Calculated properties

We ran GGA-PBEsol on Y5S4 (I4/m) and found that its elastic shear modulus is 47 GPa and its elastic modulus (E) is 120 GPa. When tetragonal Sr3Mn2O7 (strontium manganese oxide) (I4/mmm, no. 139) is calculated with r²SCAN, the elastic shear modulus is 95 GPa and the elastic modulus (E) is 237 GPa. When orthorhombic Y2MoO6 (yttrium molybdenum oxide) (P212121, no. 19) is calculated with r²SCAN, the elastic shear modulus is 51 GPa and the elastic modulus (E) is 136 GPa. When Ta8Sn (C2/m) is calculated with r²SCAN, the elastic shear modulus is 65 GPa and the elastic modulus (E) is 175 GPa. When monoclinic CaLaN4 (calcium lanthanum nitride) (C2, no. 5) is calculated with r2SCAN+rVV10, the elastic shear modulus is 38 GPa and the elastic modulus (E) is 100 GPa. When tetragonal intermetallic Fe8Pt (I4/mmm, no. 139) is calculated with r²SCAN, the elastic shear modulus is 72 GPa and the elastic modulus (E) is 192 GPa. We ran GGA-PBEsol on Zr6CoAs2 (P-62m) and found that its elastic shear modulus is 71 GPa and its elastic modulus (E) is 182 GPa. When B2 RhSc is calculated with r²SCAN, the elastic shear modulus is 65 GPa and the elastic modulus (E) is 171 GPa. We ran r²SCAN on PdSO4 (C2/c) and found that its elastic shear modulus is 13 GPa and its elastic modulus (E) is 32 GPa. When cubic Ca6PbO8 (calcium lead oxide) (Fm-3m, no. 225) is calculated with r²SCAN, the elastic shear modulus is 65 GPa and the elastic modulus (E) is 162 GPa. We ran r²SCAN on orthorhombic Hf3Ni4Ge4 (hafnium nickel germanide) (Immm, no. 71) and found that its elastic shear modulus is 97 GPa and its elastic modulus (E) is 245 GPa. When W5Al (Cmmm) is calculated with r²SCAN, the elastic shear modulus is 120 GPa and the elastic modulus (E) is 314 GPa. We ran r²SCAN on orthorhombic Ni4Hf3Ge2Si2 (Immm, no. 71) and found that its elastic shear modulus is 103 GPa and its elastic modulus (E) is 260 GPa. We ran r²SCAN on orthorhombic intermetallic BaAu2In2 (Pnma, no. 62) and found that its elastic shear modulus is 19 GPa and its elastic modulus (E) is 50 GPa. We ran r²SCAN on orthorhombic MgPdTe (magnesium palladium telluride) (Pnma, no. 62) and found that its elastic shear modulus is 21 GPa and its elastic modulus (E) is 57 GPa. When cubic LiAl5O8 (lithium aluminum oxide) (F-43m, no. 216) is calculated with r2SCAN+rVV10, the elastic shear modulus is 125 GPa and the elastic modulus (E) is 310 GPa.